DFT results

Q: What does binary-encounter-Bethe (BEB) theory on Hartree-Fock orbitals with an ωB97M-V threshold give for gaseous SnClI2 (name: chlorodiiodotin) (remark: not checked against measurements)?
A: The electron-impact total ionization cross section (TICS) at 70 eV is 16.6 Å², the electron-impact total ionization cross section (TICS) at 100 eV is 15.2 Å², the electron-impact total ionization cross section (TICS) at 200 eV is 11.1 Å², the electron-impact total ionization cross section (TICS) at 500 eV is 6.09 Å² and the electron-impact total ionization cross section (TICS) at 1000 eV is 3.59 Å².

Q: What does r²SCAN+rVV10 give for (0001) surface of fluorinated α-Al2O3, 15.3 bridging fluorine atoms per nm², with a further 1.5 HF per nm² adsorbed (1.37 nm² surface cell) (remark: a rebuilt layer, which a real surface needn't reach; from a provisional projection)?
A: The mean F–Al pair ICOHP for added F located more than 0.6 Å below the topmost of its 3 bonded Al is -3.86 eV and the mean F–Al bond index ICOBI for added F located more than 0.6 Å below the topmost of its 3 bonded Al is 0.27.

Q: What does HSE06 on r²SCAN geometries give for a Ga atom (neighbours O at 1.84, 1.91, 1.91 and 1.92 Å; nearest metal In at 3.06 Å; 4.52 Å from the defect) at an O vacancy (charge +1; the missing O was bonded to 1 In, 1 Ga and 1 Zn; nearest metals In at 1.9 Å, Zn at 2.0 Å, Ga at 2.7 Å, Zn at 3.4 Å and Ga at 3.5 Å) in a-In–Ga–Zn–O with cation ratio In:Ga:Zn = 1:2:1 (remark: not checked against measurements; a learned potential made the glass; it may ionize in a larger cell; this method's Ga and In couplings were 30 to 70% too small in two measured radicals; the isotropic part lacks core polarization; this form is never the stable one in HSE06)?
A: The isotropic component of the ⁶⁹Ga hyperfine coupling tensor is 65.3 MHz, the ⁶⁹Ga hyperfine tensor principal component with the smallest absolute value is 64.2 MHz, the ⁶⁹Ga hyperfine principal value (intermediate in magnitude) is 64.4 MHz and the principal ⁶⁹Ga HFCC (largest in magnitude) is 67.4 MHz.

Q: What does ωB97M-V//ωB97X-D3(BJ) give for the gas-phase reaction HfI4 + cyclo[NHSiH2NHSiH2] → Hf(cyclo[NSiH2NHSiH2])I3 + HI (second reactant: a molecular model of a silazane ring of two Si; surface modeled: silicon nitride) (remark: not checked against measurements; a structure keeps a stray imaginary mode)?
A: The enthalpy of the singlet transition state relative to the separated reactants at 298 K is 37.7 kJ/mol.

Q: What does ωB97M-V//PBE0-D3(BJ) give for the gas-phase reaction Al(SiMe3)Cl2 → AlCl2 + SiMe3 (remark: not checked against measurements)?
A: The reaction enthalpy for bond cleavage at 298 K is 307.3 kJ/mol, the reaction free energy at 298 K and 1 bar is 259 kJ/mol, the reaction free energy at 500 K and 1 bar is 224 kJ/mol and the reaction free energy at 700 K and 1 bar is 190 kJ/mol.

Task: estimate the r²SCAN result for an In atom (bonded to 6 O; 3.35 Å from the defect) at an O vacancy (charge +2; the missing O was bonded to 3 In and 1 Ga; nearest metals Ga at 2.1 Å, In at 2.3 Å, In at 2.4 Å, In at 2.5 Å and Zn at 3.1 Å) in amorphous InGaZnO4 (remark: not checked against measurements; a learned potential made the glass; includes a lasting rearrangement of the glass; without the cell's charged background, about 0.2 eV higher per unit of positive charge; with the core hole its sign may differ).
Answer: initial-state chemical shift of the In 1s binding energy from its mean in the defect-free film 0.31 eV and initial-state In 1s core-level binding energy shift relative to the same atom in the defect-free structure 0.28 eV

Task: estimate the r²SCAN-D4/SMD//B3LYP-D4 with no outer waters result for the reaction [Zn(HO2)(H2O)5]⁺ + HO2⁻ ⇌ [Zn(HO2)2(H2O)3] + 2 H2O in aqueous solution (ligand, in any protonation state: peroxide) (remark: the same calculation in ωB97M-V/SMD missed its lab check; the method's mean absolute error on like measurements is 8.8 log units).
Answer: log K for binding at 25 °C 10.3

Q: What does r²SCAN give for Sn(Si)-V(O) in low quartz (SiO2) (in the q = 0 charge state)?
A: The mean Bader charge per atom for 2 O atoms lying 3.4 Å from the defect center is -1.62 e, the Bader partial charge q on one oxygen atom lying 3.6 Å from the defect center is -1.62 e, the mean Bader charge per atom for 2 Si atoms lying 3.7 Å from the defect center is 3.22 e and the Bader partial charge q on one oxygen atom lying 3.9 Å from the defect center is -1.62 e.